With r²SCAN+rVV10 with HSE06 band edges, we obtain for NaBr(100) [Fm-3m] with a Ba2SnO4(001) [I4/mmm] overlayer a valence offset (film less substrate) of -0.0116 eV and a conduction offset (film less substrate) of -0.927 eV.
With r²SCAN+rVV10 with HSE06 band edges, we obtain for Si(100) [Fd-3m] with a La2Si2O7(011) [P2_1/c] overlayer, lattice match 2 a valence offset (film less substrate) of -3.73 eV and a conduction offset (film less substrate) of 2.10 eV.